Compound & Symmetry & Case & Method & Remark & Result \\
\hline
Hg3As2I2 & P-1 & on the lattice of Hg3Sb2I2 & rVV10 & doubtful: it relaxed to a cell whose proportions differ from the given one's by over 8%; without LO-TO splitting & ω$_{max}$(Γ) 197 1/cm \\
Mo$_3$W$_4$Nb$_2$ & P-3m1, No. 164 & - & PET-OMAD-S (machine-learned potential) & - & bulk modulus 251 GPa \\
BiAsTe$_2$S & P2/m, No. 10 & on the lattice of BiSbTe2S & r2SCAN+D3(BJ) & - & min. optical phonon freq. at Γ (imag. as negative) -78.37 1/cm \\
AgNCO & P2$_1$/m, No. 11 & -1.5% uniaxial strain along [100] & rVV10 & - & strain energy 0.279 meV per atom; σ$_{uniaxial}$ (tensile > 0) -0.412 GPa \\
Be$_2$HgZnTe$_4$ & P3m1 & - & LDA & - & electron effective mass m* 0.09 m_0 \\
ordered Ge$_{0.75}$Si$_{0.25}$ & Pmma, No. 51 & +3% biaxial strain in the (010) plane, other dimensions held & r²SCAN & - & strain energy 23.02 meV per atom; direction-averaged in-plane stress σ$_{ip}$ (positive for tension) 5.213 GPa \\
ordered GaP$_{0.75}$Sb$_{0.25}$ & P-43m, No. 215 & - & GFN1-xTB (tight binding) & - & average volume per atom 24 Å3/atom \\
MgPbSe2 & Pmn21 & - & B3PW91 & - & calculated VBM–CBM gap 2.1 eV \\
columbite TiO$_2$ & - & +2.4% uniaxial strain along [010], other dimensions held & GFN1-xTB (tight binding) & - & strain energy 3.426 meV per atom; σ$_{uniaxial}$ (tensile > 0) 4.882 GPa \\
Fe2P-type Pd$_2$Ge & - & +3.6% shear strain between [0001] and [11-20] & LDA & - & calculated VBM–CBM gap 0.0 eV \\
AgPt$_2$V & P4/mmm, No. 123 & - & PET-OMat-S (machine-learned potential) & - & formation energy from the elements -0.4 eV per atom \\
TiRhAs & F-43m & - & HSE06 & - & calculated VBM–CBM gap 1.7 eV \\
In$_2$NiZr$_6$ & P-62m, No. 189 & - & PBEsol & without LO-TO splitting & ω$_{max}$(Γ) 209 1/cm \\
Au$_2$P$_2$Se$_3$S & P1, No. 1 & - & HSE06+D3(BJ) & - & formation energy from the elements 0.0 eV per atom \\
ZnBiI & Cmcm & +1.6% uniaxial strain along [001] & LDA & - & strain energy 1.033 meV per atom; σ$_{uniaxial}$ (tensile > 0) 0.617 GPa \\
MgAu3B & Amm2 & - & HSE06 & - & average DOS within approximately ±0.2 eV of the Fermi level 0.268 states/eV per atom \\
PdLa$_2$Mg$_2$ & I4/mmm, No. 139 & +3% biaxial strain in the (001) plane & HSEsol & doubtful & average DOS within approximately ±0.2 eV of the Fermi level 0.620 states/eV per atom \\
AlPd$_2$La & Pmmn, No. 59 & on the lattice of SrPd2Al & WC & - & calculated VBM–CBM gap 0.0 eV \\
BSeF & R3m & - & LDA & - & average volume per atom 15 Å3/atom \\
AgMgCsSe$_2$ & Cmme, No. 67 & - & PET-OMat-S (machine-learned potential) & - & bulk modulus 17 GPa \\
GaZn$_2$La$_3$ & P4/mmm, No. 123 & - & AM05 & doubtful: it includes the strain energy of another functional's geometry & formation energy from the elements -0.4 eV per atom \\
NiC$_2$N$_2$SeS & Cm, No. 8 & +1.5% uniaxial strain along [010] & HISS & - & calculated VBM–CBM gap 3.1 eV \\
GaIn$_3$Sb$_4$Se$_4$ & Cm, No. 8 & - & r2SCAN+D3(BJ) & - & ρ 5.188 g cm⁻³; average nearest-neighbour interatomic distance 2.622 Å; a-axis lattice constant 13.36 Å; length of lattice vector b 8.057 Å; c-axis lattice parameter 8.503 Å; conventional unit cell angle β 121.6 degrees \\
Hg2AuCu & P4/mmm & - & MS0 & doubtful: the cell and its end members may not have kept one structure & energy of mixing ΔE$_{mix}$ (reference states: Au$_3$Cu and Hg$_3$Cu, both in space group Pm-3m) 0.673 meV per atom \\
rock-salt LaN & Fm-3m & - & r²SCAN & - & ΔE relative to the WZ phase -15.97 meV per atom \\
AlB$_3$N$_4$ & P-43m, No. 215 & - & AM05 & - & calculated VBM–CBM gap 3.5 eV \\
Pb$_2$RuBaO$_6$ & R-3, No. 148 & - & SevenNet-l3i5 (machine-learned potential) & - & average volume per atom 17 Å3/atom \\
GeSi3O8 & Pmmm & - & r²SCAN & - & a-axis lattice constant 2.719 Å; length of lattice vector b 5.989 Å; c-axis lattice parameter 6.018 Å; ρ 4.827 g cm⁻³; average nearest-neighbour interatomic distance 1.780 Å \\
Ge$_2$O & P-3m1, No. 164 & - & r2SCAN+SOC & - & average DOS within approximately ±0.2 eV of the Fermi level 0.323 states/eV per atom \\
ClLuO$_4$Sb$_2$ & P4/mmm, no. 123 & - & PET-OMat-S+D3(BJ) (machine-learned potential) & - & bulk modulus 84 GPa \\
RuAl2 & Fddd & -3% biaxial strain in the (001) plane, other dimensions held & r²SCAN & - & strain energy 37.21 meV per atom; direction-averaged in-plane stress σ$_{ip}$ (positive for tension) -15.68 GPa \\
Zn$_2$CdMgO$_4$ & Pmm2, No. 25 & - & vdW-DF2 & without LO-TO splitting & ω$_{max}$(Γ) 534 1/cm \\